Simulation summary

[HSE06 on r2SCAN geometries] P63mc ZnO containing 2.6×10²¹ cm⁻³ of P_Zn substitutional defects (6.25% of Zn sites), periodic neutral doping, host r2SCAN lattice, single mirror plane at the site, without spin-orbit coupling (remark: not checked against measurements; the valence band edge is ill-defined): calculated mean energy of the impurity band in the gap (above the valence band edge) = 0.34 eV, calculated bottom of the impurity band in the gap (above the valence band edge) = 0.09 eV, calculated top of the impurity band in the gap (above the valence band edge) = 0.44 eV, filling of the impurity band in the gap = 100 %, share on P of the impurity band in the gap = 29 %, share on P's neighbors of the impurity band in the gap = 47 %
[LAK on r2SCAN geometries] Zn2SnO4 (P4122) with Ge on 12.5% of the Zn sites (3.1×10²¹ cm⁻³), periodic array of neutral dopants, site beside 4 O, at the undoped r2SCAN lattice, site symmetry 2, no spin-orbit coupling (remark: not checked against measurements; another form is close in energy, and other methods may prefer it): calculated mean energy of the impurity band in the gap (above the valence band edge) = 2.04 eV, calculated bottom of the impurity band in the gap (above the valence band edge) = 0.99 eV, calculated top of the impurity band in the gap (above the valence band edge) = 2.55 eV, filling of the impurity band in the gap = 100 %, share on Ge of the impurity band in the gap = 31 %, share on Ge's neighbors of the impurity band in the gap = 49 %